DFT results

At the LAK on r2SCAN geometries level, an H atom (neighbours Ga at 1.83 Å (which has 3 O), In at 1.86 Å (5 O), Ga at 2.11 Å (4 O); nearest O at 2.48 and 2.52 Å) at an O vacancy holding one H (charge -1; as H on metal; the missing O was bonded to 1 In and 2 Ga; nearest metals Ga at 1.3 Å, Ga at 1.8 Å, In at 2.4 Å, Ga at 3.1 Å and Ga at 3.6 Å) in amorphous In-Ga-O with In:Ga = 1:5 (remark: such values missed their lab check, which had only other elements; a learned potential made the glass; the structure isn't a minimum in HSE06; it may ionize in a larger cell; metals trap two of the electrons, and in HSE06 such forms are almost never as stable as charge +1) shows an electric quadrupole coupling constant C_Q of the ²H nucleus of -0.045 MHz and an electric field gradient asymmetry parameter of 0.39.
At the HSE06 on r2SCAN geometries level, an H atom (of a hydroxyl; nearest O at 1.009 and 1.62 Å; its O has Ga at 1.86 Å (which has 4 O), Ga at 1.95 Å (5 O)) at interstitial H (charge +1; as a hydroxyl; nearest metals Ga at 2.4 Å, Ga at 2.4 Å, Ga at 2.6 Å, Ga at 2.7 Å and Ga at 3.4 Å) in glassy Ga₂O₃ (remark: such values missed their lab check, which had only other elements; a learned potential made the glass) shows an electric quadrupole coupling constant C_Q of the ²H nucleus of 0.174 MHz and an electric field gradient asymmetry parameter of 0.08.